| Crystal | Theory | Mean atomic volume [Å³/atom] |
|---|---|---|
| stannite-type SnHgCu$_2$S$_4$ | BEEF-vdW | 22.6 |